ordered Cd0.25Zn0.75Se0.5Te0.5 (Cm) by DD-r2SCANH → calculated minimum direct energy gap 1.824 eV
BaNa4As2 (R-3m) by DD-RSH-CAM → calculated minimum direct energy gap 1.137 eV